DFT results

Compound, Symmetry, Case, Method, Remark, Surface energy σ [J m⁻²], lab value
rock-salt KCl(001), Fm-3m, film 6.2 angstroms in thickness, DFT-LDA, -, 0.19, "surface energy = 0.11 J/m² (single crystal, (001) face, 298 K, in air, cleavage)"
NaLiGa8(010), C2/m, film 6.3 angstroms in thickness, DFT (PBEsol), -, 0.72, -
Y2PtZn(110), P4/mmm, film 12.6 angstroms in thickness, DFT (PBE), -, 1.04, -
ZrPtGe2(100), Pmn21, film 6.2 angstroms in thickness, MACE-MPA-0 (machine-learned potential), -, 1.21, -
WC-type ZrTe(11-20), -, film 3.8 angstroms in thickness, DFT (PBEsol), doubtful: it includes the strain energy of another functional's geometry, 1.18, -
NiRu, P4/mmm, "(101) surface, 10.5 Å film", SevenNet-l3i5 (machine-learned potential), -, 1.90, -
fcc Cu(110), -, film 13.9 angstroms in thickness, DFT (PBEsol), -, 1.86, "Cu (Fm-3m): mean surface energy = 1.67 J/m² (solid-vapour, used for boundary data at 1065 C)"
GaAl2P2N(100), Imm2, film 7.2 angstroms in thickness, AM05, doubtful: it includes the strain energy of another functional's geometry, 0.91, -
Zr3Ru3VSi2, P-62m, "(10-10) surface, 17.2 Å film", r2SCAN meta-GGA, doubtful: it includes the strain energy of another functional's geometry, 2.71, -
WMo2(10-10), P-3m1, film 15.4 angstroms in thickness, DFT-LDA, doubtful: it includes the strain energy of another functional's geometry, 3.60, -
PtNiSi2, Pmn21, "(100) surface, 10.6 Å film", PET-OMat-S (machine-learned potential), -, 1.50, -
Ti2GeSi3(100), C2, film 8.4 angstroms in thickness, DFT (PBEsol), -, 1.92, -
CaYAgGe, C2/m, "(100) surface, 16.6 Å film", DFT (PBE), -, 0.62, -
ReFe3(0001), P63/mmc, film 4.0 angstroms in thickness, PET-OMat-S (machine-learned potential), -, 2.71, -
FeGa(110), Pm-3m, film 6.1 angstroms in thickness, DFT-LDA, doubtful: it includes the strain energy of another functional's geometry, 2.09, -
WZ InP(10-10), -, film 3.6 angstroms in thickness, PET-MAD-S 1.6 (machine-learned potential), -, 0.50, "InP (F-43m): surface energy = 0.86 J/m² ((110) face, fracture surface energy)"